First-principles data

1. surface reaction CHCC_ads → CH_ads + C2_ads over Mo(110): optB88-vdW//rev-vdW-DF2 (remark: the same calculation in rev-vdW-DF2 missed its lab check) E_a from the adsorbed reactant 0.47 eV
2. Ti(C₂H₅)F₃* → Ti(C₂H₄)F₃* + H* on the Al-terminated Al₃Ti(110) surface: optB88-vdW//rev-vdW-DF2 (remark: the same calculation in rev-vdW-DF2 missed its lab check; the barrier may be too low, as DFT didn't follow the whole path) E_a from the adsorbed reactant 0.76 eV
3. dissociation step *CH₃N(CH)CH₃ → *N(CH₃)₂ + *CH on the (110) facet of NiAl terminated by both Al and Ni: RPBE//rev-vdW-DF2 E_a from the adsorbed reactant 0.74 eV
4. surface reaction Al(CH₃)_ad → Al_ad + CH₃_ad on Ru(101̄1): r²SCAN+rVV10//rev-vdW-DF2 (remark: the same calculation in rev-vdW-DF2 missed its lab check) E_a from the adsorbed reactant 0.61 eV
5. the reaction Ir(PF3)* → Ir* + PF3* on Ir(111): optB88-vdW//rev-vdW-DF2 (remark: the same calculation in rev-vdW-DF2 missed its lab check) E_a from the adsorbed reactant 0.57 eV
6. CH₃CHCHC(ads) → CH₂CHCHC(ads) + H(ads) on the Rh(211) surface: RPBE//rev-vdW-DF2 E_a from the adsorbed reactant 0.51 eV
7. dissociation of adsorbed Mo(PF₃)₅ into adsorbed Mo(PF₃)₄ and PF₃ on the Si-terminated (112) surface of tetragonal MoSi₂: rev-vdW-DF2 (remark: this method missed its lab check) E_a from the adsorbed reactant 1.31 eV
8. the reaction SiCl3F* → SiCl3* + F* on Si-terminated tetragonal WSi2(112): RPBE//rev-vdW-DF2 (remark: a lower path, on which other bonds change too, may exist; only an estimate, as no saddle converged; the reactant is unbound in this method, so this means little) E_a from the adsorbed reactant 1.14 eV
9. splitting of cyclo[CH(SiH₂)CHCHCHCH]* into cyclopentadienyl* and SiH₂* on C54-type TiSi₂(111) with Si termination: rev-vdW-DF2 (remark: this method missed its lab check) E_a from the adsorbed reactant 0.35 eV
10. the reaction Mo(NH2)F2* → Mo(HF)(NH)F* on Mo/N-terminated β-Mo2N(001): optB88-vdW//rev-vdW-DF2 (remark: the same calculation in rev-vdW-DF2 missed its lab check) E_a from the adsorbed reactant 1.54 eV
11. Ti(NH₂)Br₂(ads) → Ti(NH₂)Br(ads) + Br(ads) on TiN(100) with mixed N/Ti termination: r²SCAN+rVV10//rev-vdW-DF2 (remark: the same calculation in rev-vdW-DF2 missed its lab check) E_a from the adsorbed reactant 0.60 eV
12. reaction HCO(a) → CH(a) + O(a) on PtSi(011), Si termination, b < a < c axis convention: RPBE//rev-vdW-DF2 E_a from the adsorbed reactant 1.26 eV
13. splitting of chemisorbed or physisorbed Si(CH₃)₂(CHCH₂) into Si(CH₃)₂* + CH₂CH* on aluminum-terminated θ-CuAl₂(001): RPBE//rev-vdW-DF2 E_a from the adsorbed reactant 0.82 eV
14. MoF₂* → MoF* + F* on the Si-terminated Mo₃Si(110) surface: RPBE//rev-vdW-DF2 E_a from the adsorbed reactant 0.09 eV